Computed values

Formula & Symmetry & Case & measured & Method & Remark & Specific surface energy [J m-2] \\
\hline
Ga2AlNAs2 & Imm2 & (100) facet, 5.6 Å thick film & - & PBEsol & - & 0.84 \\
GaAlSb2 (gallium aluminum antimonide) & Cm & (010) facet, 8.8 Å thick film & - & LDA & doubtful: it includes the strain energy of another functional's geometry & 0.69 \\
B31 NiSi & - & (100) facet, 5.1 Å thick film & - & RPBE & - & 2.03 \\
WMoN2 (tungsten molybdenum nitride) & Imm2 & (100) facet, 8.5 Å thick film & - & PBEsol & - & 2.15 \\
Zr3CN2 & P-3m1 & (10-10) facet, 5.6 Å thick film & - & optB88-vdW & doubtful: it includes the strain energy of another functional's geometry & 3.04 \\
SiO2 & Cc & (010) facet, 13.1 Å thick film & SiO2 (phase not stated): mean surface energy = 0.287 J/m² & LDA & doubtful: it includes the strain energy of another functional's geometry & 2.02 \\
SnSiO4 & P-421m & (100) facet, 9.1 Å thick film & - & PW91 & doubtful: it includes the strain energy of another functional's geometry & 0.80 \\
intermetallic Co2GaSn & P4/mmm & (110) facet, 6.4 Å thick film & - & PBE & - & 0.89 \\
SnO2 & Pbca & (010) surface, 14.5 Å film & - & MACE-MPA-0 (machine-learned potential) & - & 1.20 \\
Ge6SiC & P3m1 & (11-20) facet, 3.8 Å thick film & - & LDA & doubtful: it includes the strain energy of another functional's geometry & 0.75 \\
WPb2 & P6222 & (0001) surface, 5.1 Å film & - & PET-MAD-S 1.6 (machine-learned potential) & - & 0.44 \\
Ni2B (nickel boride) & I4/mcm & (101) facet, 8.0 Å thick film & - & vdW-DF-cx & doubtful: it includes the strain energy of another functional's geometry & 2.80 \\
CaMg2Sb2 (calcium magnesium antimonide) & P-3m1 & (10-11) facet, 7.1 Å thick film & - & PBE+D3 & doubtful: it includes the strain energy of another functional's geometry & 0.88 \\
rock-salt ScN & Fm-3m & (110) surface, 4.7 Å film & - & RPBE & doubtful: it includes the strain energy of another functional's geometry & 2.76 \\
VO2(R) & - & (100) facet, 9.1 Å thick film & - & PET-OMat-S (machine-learned potential) & - & 1.03 \\
L10 NiZn & - & (110) facet, 7.5 Å thick film & - & PBEsol & - & 1.93 \\
Si2CGe & Cm & (010) facet, 6.8 Å thick film & - & LDA & doubtful: it includes the strain energy of another functional's geometry & 1.28 \\
intermetallic TaNb & Cmmm & (010) facet, 13.9 Å thick film & - & PBEsol & - & 2.46 \\
Na2HCl & R-3m & (11-20) facet, 5.6 Å thick film & - & PET-MAD-S 1.6 (machine-learned potential) & - & 0.43 \\
PdNiAu2 & P4/mmm & (110) surface, 6.2 Å film & - & PBE & - & 1.26 \\
9R-ZnS & - & (11-20) facet, 3.8 Å thick film & - & RPBE+U & doubtful: it includes the strain energy of another functional's geometry & 0.21 \\
Li2Sn5 & P4/mbm & (100) surface, 5.1 Å film & - & r2SCAN & doubtful: it includes the strain energy of another functional's geometry & 0.46 \\
Co2GeSi & P21 & (001) surface, 4.5 Å film & - & PBEsol & - & 2.15 \\
TiTaSi4 (titanium tantalum silicide) & C2/m & (100) facet, 6.8 Å thick film & - & PBEsol & - & 1.73 \\
HfZr2S6 (hafnium zirconium sulfide) & P-3m1 & (11-20) facet, 7.0 Å thick film & - & PBEsol & - & 0.36 \\
HfTiN (hafnium titanium nitride) & Cmmm & (010) facet, 7.5 Å thick film & - & r2SCAN & - & 2.77 \\
SrH2 (strontium hydride) & Fm-3m & (110) facet, 8.3 Å thick film & - & WC & - & 0.52 \\
costibite CoSbS & Pmn21 & (010) facet, 9.7 Å thick film & - & r2SCAN & doubtful: it includes the strain energy of another functional's geometry & 1.43 \\
WGe2 (tungsten germanide) & I4/mmm & (110) facet, 14.0 Å thick film & - & LDA & doubtful: it includes the strain energy of another functional's geometry & 2.04 \\
MgSc2Ga2 & P4/mbm & (100) surface, 14.5 Å film & - & revPBE & doubtful: it includes the strain energy of another functional's geometry & 1.30 \\
Sn & Imma & (100) surface, 5.8 Å film & Sn (I41/amd): mean surface energy = 0.68 J/m² (polycrystal) & PBE & - & 0.31 \\
Mn3Ge (manganese germanide) & Pm-3m & (111) facet, 8.3 Å thick film & - & PBE & doubtful: it includes the strain energy of another functional's geometry & 1.75 \\